First-principles data

the surface reaction MoBr4* + SiI3* ⟶ MoBr3* + SiBrI3* on the Si-terminated Mo3Si(110) slab was studied in r2SCAN+rVV10//rev-vdW-DF2 (remark: this method puts whole depositions too far uphill), where its reaction energy (each species adsorbed separately) equals -0.22 eV.

A Zn atom (bonded to 4 O; 3.47 Å from the defect) at interstitial H (charge -1; as H on metal; nearest metals Zn at 1.7 Å, In at 2.1 Å, Zn at 2.3 Å, Ga at 2.6 Å and In at 3.2 Å) in amorphous indium gallium zinc oxide with an atomic ratio of In:Ga:Zn = 1:1:2 was studied in LAK on r2SCAN geometries (remark: such values missed their lab check; a learned potential made the glass; usually not the lowest form at this charge), where its quadrupole coupling C_Q of ⁶⁷Zn equals -16.6 MHz.